Calculated properties

| Formula | Space group | Theory | Remark | Result |
|---|---|---|---|---|
| NbVO5 | P4/nmm | PBEsol | - | bulk modulus K 94 GPa |
| Hf3CP2 | Immm, #71 | MACE-MPA-0 (machine-learned potential) | without LO-TO splitting | highest Γ-point phonon frequency 423 cm⁻¹ |